Computed values

ordered Sn0.25Si0.75 [P-4m2, #115], +3% [100] uniaxial strain, lateral dimensions fixed; evGW0@r2SCAN; calculated band gap: 0.74 eV
Na2PbZnF6 [Fm-3m]; PBEsol (remark: without LO-TO splitting); highest zone-center phonon frequency: 506 cm-1
ScCu2Ga4 [R-3m, #166]; SevenNet-0 (machine-learned potential) (remark: doubtful: it relaxed to a cell whose proportions differ from the given one's by over 8%); volume: 16.3 Å³/atom
TaNb3AsP3 [Cm, #8]; SOGGA; formation energy: -1.02 eV/atom
AuI [P-3m1]; HSE06+D3; lowest optical phonon at the zone centre (negative if imaginary): -42.67 cm⁻¹
LuBiO4 [P2/c, #13]; HSE06 (remark: doubtful); mean electron effective mass: 0.34 m_e
LaPt2Al2 [P4/mmm, #123]; HISS; calculated band gap: 0.00 eV
Nb4MoAl [P4/mmm, #123]; PBEsol; elastic constant C33: 292.7 GPa; elastic constant C44: 55.25 GPa; Drude plasma energy (mean over directions): 4.389 eV; Drude plasma energy (in the basal plane): 4.875 eV; Drude plasma energy (along c): 3.205 eV; resistivity times mean free path, ρλ (mean over directions): 12.90 10⁻¹⁶ Ω m²
WAlO4 [P21/c, #14]; PBEsol; bulk modulus: 235 GPa
HfV2Rh9 [P-3m1, #164], biaxial ε_∥ = +1.6%, (0001) plane; MACE-MPA-0 (machine-learned potential); volume: 14.7 Å³/atom
Ba2LaTaO6 [R-3, #148], biaxial ε_∥ = +2.4%, (10-10) plane; TASK; calculated smallest direct gap: 4.963 eV
Sn3Ge2Si3 [Cm]; GFN1-xTB (tight binding); shear modulus (Hill average): 20.44 GPa; Young's modulus (Hill average): 55.39 GPa; highest zone-centre vibration of the computed cell: 376.1 cm⁻¹; energy of mixing from Ge5Si3 and Sn5Si3 in the Cm structure: -138.3 meV/atom; Poisson's ratio (Hill average): 0.355; Vickers hardness (empirical estimate): 3.087 GPa
alpha-Sn [Fd-3m], +3% biaxial strain in the (001) plane; r2SCAN; density: 5.400 g/cm³; mean distance to the nearest neighbour: 2.875 Å; shortest distance from Sn to its first shell of neighbours: 2.875 Å; longest distance from Sn to its first shell of neighbours: 2.875 Å; strain normal to the (001) plane: -2.849 %; vs lab value: unstrained Sn (gray tin, Fd-3m): density 5.75 g/cm³
B3N2Sb [P-4m2, #115]; r2SCAN; formation energy: -0.04 eV/atom
TaPd [P4/mmm, #123]; r2SCAN; resistivity from phonons at 300 K (in the basal plane): 15.10 μΩ cm; resistivity from phonons at 300 K (along c): 12.72 μΩ cm; electron-phonon coupling constant λ: 0.510; electrons' mean free path at 300 K: 5.709 nm
Mg3Zn2Se5 [I-4m2]; r2SCAN; hole mass (harmonic mean over directions): 0.551 m_e
iron monoboride [Cmcm, #63], biaxial ε_∥ = -1.2%, (001) plane; r2SCAN; lowest optical phonon at the zone centre (negative if imaginary): 260.7 cm⁻¹
sinoite (disilicon dinitride oxide), uniaxial strain ε = -1.5% along [001]; PET-OMat-S (machine-learned potential); energy relative to the unstrained cell: 2.631 meV/atom; uniaxial stress, positive in tension: -4.597 GPa
scheelite-type scandium orthovanadate [I41/a, #88]; LDA; mean electronic relative permittivity: 6.226; long-wavelength refractive index (mean over directions): 2.495; birefringence (extraordinary less ordinary index): -0.170
CrB-type niobium monoboride, biaxial ε_∥ = +4.5%, (010) plane; PBEsol (remark: without LO-TO splitting); highest zone-center phonon frequency: 534 cm-1
LaRh2Si2C [I4/mmm]; PBEsol (remark: without LO-TO splitting); highest zone-center phonon frequency: 1053 cm-1
Sc2GeO5 [Cmc21, #36]; rigid-ion Morse (force field) (remark: doubtful: the cell is unstable against strain in DFT); shear modulus (Hill average): 75.87 GPa; Young's modulus (Hill average): 196.8 GPa; Poisson's ratio (Hill average): 0.297; longitudinal speed of sound in a polycrystal: 7.947 km/s; transverse speed of sound in a polycrystal: 4.269 km/s; elastic Debye temperature: 618.3 K
PdPt2Cu [P4/mmm]; HISS; highest zone-centre vibration of the computed cell: 241.8 cm⁻¹
RbCaH2F [P4/mmm, #123]; PBEsol; mean electron effective mass: 0.47 m_e